Simulation summary

transition-state theory on HSE06-D3(BJ)//r2SCAN+rVV10 predicts that the reaction Si-H* + MoO2Cl2 → Si-(MoO2Cl2·H)* on H-terminated Si(110) (one H per top-layer Si atom) (1.25 nm² cell, gas at 10 Pa) (remark: r2SCAN+rVV10 missed its lab check on sticking probabilities; with estimated vibrations) has an Arrhenius activation energy at 250 °C, relative to the adsorbed state of 0.79 eV, a log10 of the first-order rate constant for reaction of the adsorbed species, in s⁻¹, at 250 °C of 4.2, a log10 of the reverse rate constant in s⁻¹ at 250 °C of 2.8 and a log10 of the gross forward rate per site in s⁻¹ at 250 °C, not corrected for the reverse reaction of -4.1.
transition-state theory on optB88-vdW//r2SCAN+rVV10 gives the reaction O-H* + Mo(cht)(CO)3 → O-Mo(CO)3(cht·H)* (Mo(cht)(CO)3 = tricarbonyl(cycloheptatriene)molybdenum) on β-Si₃N₄(0001) surface terminated with 6.0 OH nm⁻² and 6.0 NH nm⁻² (1.50 nm² cell, gas at 10 Pa) (remark: r2SCAN+rVV10 missed its lab check on sticking probabilities; the slab has a lower form; with estimated vibrations) an Arrhenius activation energy at 250 °C, relative to the adsorbed state of 1.15 eV, a log10 of the first-order rate constant for reaction of the adsorbed species, in s⁻¹, at 250 °C of 0.5, a log10 of the reverse rate constant in s⁻¹ at 250 °C of 3.3 and a log10 of the gross forward rate per site in s⁻¹ at 250 °C, not corrected for the reverse reaction of -5.8.
transition-state theory on ωB97M-V//r2SCAN+rVV10 predicts that the reaction Si3H8 → SiH(SiH3)2* + H* (opening one of the surface's Si-O bonds) on dried a-SiO₂ with strained, exposed Si sites and 1.4 free OH/nm² (1.45 nm² cell, gas at 10 Pa) (remark: r2SCAN+rVV10 missed its lab check on sticking probabilities; one patch of a glass that a learned potential made; the slab has a lower form) has an Arrhenius activation energy at 250 °C, relative to the adsorbed state of 0.55 eV, a log10 of the first-order rate constant for reaction of the adsorbed species, in s⁻¹, at 250 °C of 6.3, a log10 of the reverse rate constant in s⁻¹ at 250 °C of -3.8 and a log10 of the gross forward rate per site in s⁻¹ at 250 °C, not corrected for the reverse reaction of -1.2.
transition-state theory on HSE06-D3(BJ)//r2SCAN+rVV10 predicts that the reaction [C6H6N]* + Ru(EtCp)2 → EtCp* + [C6H6N]Ru(EtCp) (Ru(EtCp)2 = bis(ethylcyclopentadienyl)ruthenium) at a full inhibitor layer of aniline (bound by aniline + OH* → C6H6N* + H2O; 4.5 per nm²) on a-Al₂O₃ with an OH site density of 7.2 sites/nm² (1.11 nm² cell, gas at 10 Pa) (remark: not checked against measurements; a surface atom is drawn up, over an unknown barrier; an inhibitor lifts off the surface, over an unknown barrier; from a constrained structure, not a true saddle; one patch of a glass that a learned potential made; the slab has a lower form; with estimated vibrations) has an Arrhenius activation energy at 250 °C, relative to the adsorbed state of 6.20 eV, a log10 of the first-order rate constant for reaction of the adsorbed species, in s⁻¹, at 250 °C of -47.8 and a lg of the reactive collision probability at the surface at 250 °C of -60.1.